{"formula": "BuOH adsorbed on Ru(0001), with a quarter layer of O in hcp hollows (2×2)", "case": "molecular adsorption, coverage 0.99 nm⁻²", "xc": "r²SCAN+rVV10", "shortest bond from adsorbate O to surface Ru [Å]": 2.24, "shortest hydrogen bond (O-H···O, from the adsorbate's H to the acceptor) [Å]": 2.07, "largest change in C-O bond length on adsorption [Å]": 0.032, "largest change in O-H bond length on adsorption [Å]": 0.012}
{"formula": "InPd", "sg": "Pm-3m", "xc": "PBEsol", "remark": "not checked against measurements", "squared Drude plasma energy [eV²]": 60.7}
{"formula": "thermal atomic layer deposition of RuSi from sequential pulses of RuH2(PF3)4 and then SiH4 on the Ru/Si-terminated (110) surface of CsCl-type RuSi", "case": "doses: 10 Pa for 2 s then 100 Pa for 10 s, with 5 s purges", "xc": "a mean-field microkinetic model on optB88-vdW//rev-vdW-DF2 (worse than guessing on published processes)", "remark": "this model missed its lab check; growth from the precursor alone may be false; self-limited growth, off the film's composition; growth that counts as self-limited may still rise with the dose", "net Ru growth per cycle (300 °C) [atoms/nm²]": 5.0, "net Si growth per cycle (300 °C) [atoms/nm²]": 7.5}
{"formula": "amorphous HfO2 with 6.7 OH/nm²", "case": "reaction O-H* + Hf(NMe2)4 → O-Hf(NMe2)3* + HNMe2 (Hf(NMe2)4 = tetrakis(dimethylamido)hafnium) at a full inhibitor layer of bis(dimethylamino)dimethylsilane (bound by SiMe2(NMe2)2 + H* → SiC4H12N* + C2H7N; 1.7 per nm²), less one molecule per cell,, 1.19 nm² supercell", "xc": "r²SCAN+rVV10", "remark": "one patch of a glass that a learned potential made; other bonds change too", "reacting H-N distance at the transition state [Å]": 1.38, "reacting Hf-O distance at the transition state [Å]": 2.03, "reacting O-H distance at the transition state [Å]": 1.16, "reacting Hf-N distance at the transition state [Å]": 2.24}
{"formula": "HfZrO4 (HZO)", "sg": "Pc", "case": "substitutional magnesium impurity at the hafnium site, total magnetization (μB): 1 for q = -1, 0 for q = -2", "xc": "DD-r²SCAN", "remark": "one charge is never the lowest (negative U)", "transition level above valence band (-1/-2) [eV]": 1.52, "transition level below conduction band (-1/-2) [eV]": 4.81}
{"formula": "a-In–Ga–Zn–O with cation ratio In:Ga:Zn = 1:1:4", "case": "In atom (with a share of the trapped electrons; neighbours O at 2.08, 2.12, 2.17 and 2.17 Å; nearest metal Ga at 2.77 Å; 2.55 Å from the defect) at an O vacancy holding one H (charge -1; as H on metal; the missing O was bonded to 1 In and 2 Zn; nearest metals Zn at 1.9 Å, Zn at 1.9 Å, In at 2.5 Å, Zn at 3.0 Å and Ga at 3.1 Å)", "xc": "r2SCAN", "remark": "such values missed their lab check, which had only other elements; a learned potential made the glass; metals trap two of the electrons, and in HSE06 such forms are almost never as stable as charge +1; includes a lasting rearrangement of the glass", "quadrupole coupling C_Q of ¹¹⁵In [MHz]": 159, "field-gradient asymmetry η": 0.13}
{"formula": "LiNbO3 (lithium niobate)", "sg": "R3c", "case": "LiNbO3-type crystal, [-1100] shear loading on (0001), cell otherwise free to relax", "xc": "r2SCAN", "strain normal to the plane (at 1.4% shear strain) [%]": 0.0, "strain normal to the plane (at 3.5% shear strain) [%]": 0.1, "strain normal to the plane (at 7% shear strain) [%]": 0.4, "strain normal to the plane (at 10.5% shear strain) [%]": 0.9, "strain normal to the plane (at 14% shear strain) [%]": 1.6, "strain normal to the plane (at 17.5% shear strain) [%]": 2.6}
{"formula": "quartz (silica)", "sg": "P3_221", "case": "substitutional phosphorus impurity at the silicon site neighboring a substitutional phosphorus impurity at the silicon site, charge +1, spin 1/2, about C1 symmetry, nucleus: O with 1 P at 1.55 Å and 1 Si at 1.67 Å, 4.24 Å from the atom with the most spin", "xc": "r²SCAN on HSE06 geometries", "remark": "this charge is never the stable one", "quadrupole coupling eQVzz/h of ¹⁷O [MHz]": -6.75, "net spin on the atom (in its Voronoi cell) [electrons]": 0.017}